Computed values

NbBiBa2O6 (P4/mmm)
functional: DFT-LDA
remark: doubtful: it includes the strain energy of another functional's geometry
formation energy: -2.73 eV per atom

MoWO6 (P4mm)
functional: DFT (PBE)
formation energy: -2.04 eV per atom

VNbC2 (P4/mmm)
functional: RPBE
formation energy: -0.49 eV per atom

NbTaN2 (P3m1)
functional: DFT (PBE)
formation energy: -0.78 eV per atom

NbAl2 (Fddd)
functional: AM05
remark: doubtful: it includes the strain energy of another functional's geometry
formation energy: -0.15 eV per atom

TiZrGe2 (Pmmn)
functional: MACE-MPA-0 (machine-learned potential)
formation energy: -0.52 eV per atom

YCuOS (P-6m2)
functional: DFT (PBEsol)
formation energy: -1.58 eV per atom

Al8Ir3Ti (Cmmm)
functional: DFT (PBE)
formation energy: -0.44 eV per atom

WHfC2 (Pmm2)
functional: DFT (PBE)
formation energy: -0.09 eV per atom

Y2Se2HI (Pmm2)
functional: DFT-LDA
remark: doubtful: it includes the strain energy of another functional's geometry
formation energy: -1.67 eV per atom

W4SeTe7 (Pm)
functional: rev-vdW-DF2
formation energy: -0.11 eV per atom

MnLa3O6 (Cmc21)
functional: PBE+U
formation energy: -3.38 eV per atom

AlCu2Ir (R3m)
functional: PET-OMat-S (machine-learned potential)
formation energy: -0.24 eV per atom

Ni3S4 (Fd-3m)
functional: DFT (r2SCAN)
formation energy: -0.49 eV per atom
observed: formation enthalpy -301.2 kJ/mol (298 K)

CdZnO2 (R3m)
functional: SevenNet-0 (machine-learned potential)
formation energy: -1.21 eV per atom

Nb2Pb3O8 (C2)
functional: DFT (r2SCAN)
formation energy: -2.18 eV per atom

TiSiO4 (F-43m)
functional: DFT (PBEsol)
formation energy: -2.96 eV per atom

GaInYAs3 (C2/m)
functional: DFT (PBEsol)
formation energy: -0.40 eV per atom

Zn7S4Se3 (R3m), R3m configuration, 14% heteroatomic pairs
functional: PET-MAD-S 1.6 (machine-learned potential)
formation energy: -0.95 eV per atom

NbPb2ScO6 (Pmm2)
functional: AM05
remark: doubtful: it includes the strain energy of another functional's geometry
formation energy: -2.26 eV per atom

MoWS4 (R3m)
functional: r2SCAN+rVV10
remark: doubtful: it includes the strain energy of another functional's geometry
formation energy: -1.01 eV per atom

TaNb2C3 (I4/mmm)
functional: DFT (PBEsol)
formation energy: -0.66 eV per atom

In2PBr (R3m)
functional: DFT-LDA
formation energy: -0.28 eV per atom

Ti2ZrHfS8 (Pm)
functional: DFT (PBE)
remark: doubtful: it includes the strain energy of another functional's geometry
formation energy: -1.37 eV per atom

W3Ta (Ama2)
functional: DFT (PBE)
formation energy: 0.04 eV per atom

Al3NPAs (P3m1)
functional: DFT (PBE)
remark: doubtful: it includes the strain energy of another functional's geometry
formation energy: -0.49 eV per atom

HfZr3O8 (C2/c)
functional: MACE-MPA-0 (machine-learned potential)
formation energy: -3.54 eV per atom

WHfN2 (C2/m)
functional: DFT (PBEsol)
formation energy: -1.02 eV per atom

InGaAl2O6 (R3)
functional: DFT (PBEsol)
formation energy: -2.42 eV per atom

NiCoSi2 (Pmn21)
functional: r2SCAN+rVV10
remark: doubtful: it includes the strain energy of another functional's geometry
formation energy: -0.48 eV per atom

MgSe (P63mc)
functional: DFT-LDA
formation energy: -1.27 eV per atom
observed: MgSe (NaCl type (B1), Fm-3m): formation enthalpy -272 kJ/mol (298 K)

Ni3Pd3FeMn (Pmm2)
functional: PET-OMat-S (machine-learned potential)
formation energy: -0.11 eV per atom